{"formula": "κ-alumina(010)", "case": "terminated by O over half a layer of O and Al", "xc": "DFT (r2SCAN)", "E_surf [J m⁻²]": 1.92, "measured": "Al2O3 (phase not stated): mean surface energy = 0.905 J/m² (face)"}
{"formula": "tetragonal spinel lithium zinc niobate(001)", "case": "terminated by half a layer of Zn over O, from the bulk band edges", "xc": "hybrid DFT (HSE06)", "electron affinity (EA) [eV]": 3.44}
{"formula": "α-quartz SiO2", "sg": "P3221", "case": "Ga on Si's site next to Ga on Si's site", "xc": "DFT (r2SCAN)", "pairing energy (positive = bound) for Ga_Si (q = 0) + Ga_Si (q = 0) -> (Ga_Si–Ga_Si) (q = 0) [eV]": 0.29, "pairing energy (positive = bound) for Ga_Si (q = -1) + Ga_Si (q = 0) -> (Ga_Si–Ga_Si) (q = -1) [eV]": 0.52, "pairing energy (positive = bound) for Ga_Si (q = -1) + Ga_Si (q = -1) -> (Ga_Si–Ga_Si) (q = -2) [eV]": -1.18}
{"formula": "Ti3V2O9", "sg": "C2/c", "xc": "r²SCAN+U", "atomic volume [Å^3/atom]": 10.4}
{"formula": "PrNiZn", "sg": "P-62m", "case": "neutral Ni vacancy, site 2d at 1/3 2/3 0.5, Ni-rich", "xc": "DFT (r2SCAN)", "unrelaxed defect formation energy [eV]": 0.37, "change in net magnetisation with 4f moments omitted [μB]": 0.0}
{"formula": "Nb6O", "sg": "C2/m", "case": "(001) surface, ending in O over 2 Nb and, on the other side, ending in 2 Nb over Nb", "xc": "DFT (r2SCAN)", "surface energy γ̄ (mean of top and bottom surfaces) [J m⁻²]": 2.15, "half the trace of the mean surface stress tensor (tensile positive) [N/m]": 3.2}
{"formula": "ThNaKF6(01-11)", "sg": "P-3, #147", "case": "terminated by F over KF2", "xc": "DFT (r2SCAN)", "E_surf [J m⁻²]": 0.49}
{"formula": "Bi2Ge3Te6", "sg": "R-3m", "xc": "r²SCAN+rVV10", "exfoliation energy [meV Å⁻²]": 19.5, "E_exf per atom [meV per atom]": 28, "IE (monolayer) [eV]": 5.02, "χ (monolayer) [eV]": 4.18}
{"formula": "MgCu2SiS4(001)", "sg": "I-42m, #121", "case": "terminated by half a layer of Cu over 2 S", "xc": "DFT (r2SCAN)", "E_surf [J m⁻²]": 0.44}
{"formula": "gallium nitride", "case": "Ge-for-Ga substitution complexed with a Sc-for-Ga substitution", "xc": "hybrid DFT (HSE06)", "pairing energy (positive = bound) for Ge_Ga (q = +1) + Sc_Ga (q = 0) -> (Ge_Ga–Sc_Ga) (q = +1) [eV]": 0.03}
{"formula": "SnO5S(010)", "sg": "C2/c, #15", "case": "terminated by 2 O over S, 2 O, O and 2 Sn", "xc": "DFT (r2SCAN)", "perpendicular relaxation of the outermost oxygen atoms away from the slab's central plane [Å]": -0.13}
{"formula": "Al3Sr3Ge2SbO14", "sg": "P321, #150", "case": "Si-for-Al substitution", "xc": "r²SCAN with HSE06 band edges", "no. of unpaired electrons for defect charge +1": 0.00, "no. of unpaired electrons for defect charge 0": 1, "no. of unpaired electrons for defect charge -1": 0.00}
{"formula": "GaGeTe3", "sg": "Cmc2_1, #36", "xc": "r²SCAN+rVV10", "bulk interlayer spacing [Å]": 10.61, "shortest interatomic distance between layers [Å]": 3.95}
{"formula": "Er2O2Se", "sg": "P-3m1", "case": "(0001) surface, ending in O over Er, from the bulk band edges", "xc": "hybrid DFT (HSE06)", "remark": "4f levels left out", "valence band maximum below the vacuum level [eV]": 5.02}
{"formula": "HZO", "sg": "Pc, #7", "case": "La-for-Hf substitution complexed with a Mg-for-Hf substitution, ordered alloy", "xc": "hybrid DFT (HSE06)", "remark": "the host may rearrange around La_Hf–Mg_Hf(+2); the host may rearrange around La_Hf(+1); the host may rearrange around Mg_Hf(+1); a lower state of Mg_Hf(+1) may be missing", "pairing energy (positive = bound) for La_Hf (q = +1) + Mg_Hf (q = +1) -> (La_Hf–Mg_Hf) (q = +2) [eV]": 0.95}
{"formula": "CsVS2O8(10-10)", "sg": "P-3, #147", "case": "terminated by O over SO", "xc": "r²SCAN+U", "μ_loc (topmost V atoms) [μB]": 1.55}
{"formula": "boron nitride", "sg": "F-43m, #216", "case": "Be-for-B substitution complexed with a B-site vacancy", "xc": "hybrid DFT (HSE06)", "remark": "Be_B–v_B(-4) may not be converged; Be_B–v_B can rearrange into a lower defect; v_B(-3) may not be converged", "pairing energy (positive = bound) for Be_B (q = -1) + V_B (q = -3) -> (Be_B–V_B) (q = -4) [eV]": -2.32}
{"formula": "LiVSi2O6", "sg": "C2/c", "case": "Li migration by the vacancy mechanism, charge: 1, path: the easiest that leads in all three directions", "xc": "r²SCAN+U on a learned potential's paths", "migration barrier Em for 3D percolation [eV]": 1.96}
{"formula": "Na2Te2O5", "sg": "C2/c", "case": "interstitial O", "xc": "DD-RSH-CAM", "remark": "further charges may be stable", "(0/2-) defect level above the top of the valence band [eV]": 3.63, "(0/2-) defect level below the bottom of the conduction band [eV]": 1.77}
{"formula": "Al2Ru3La5", "sg": "I2_13, #199", "case": "isolated As impurity", "xc": "DFT (r2SCAN)", "remark": "it replaces Al", "enthalpy of solution at saturation [eV]": 0.98, "volume change [Å³ per solute atom]": -3.8}
{"formula": "LaVO3", "sg": "P21/c", "case": "La migration by the vacancy mechanism, charge: 3, path: the easiest", "xc": "r²SCAN+U on a learned potential's paths", "activation barrier for hopping [eV]": 2.90}
{"formula": "ordered zinc-blende SiGe", "case": "interstitial H (H_i) diffusion, singly positive", "xc": "RPA+ on HSE06's orbitals", "three-dimensional diffusion barrier [eV]": 0.63}
{"formula": "ZrO2", "sg": "P42/nmc", "case": "Sc on Zr's site", "xc": "r²SCAN with HSE06 band edges", "(+/-) defect level above the top of the valence band [eV]": 1.39, "(+/-) defect level below the bottom of the conduction band [eV]": 4.32}
{"formula": "Fe2CoAl", "sg": "Immm", "case": "(112) surface, ending in Fe2CoAl over Fe2CoAl", "xc": "DFT (r2SCAN)", "μ_loc (topmost Fe atoms) [μB]": 2.87, "μ_loc (topmost Co atoms) [μB]": 1.67}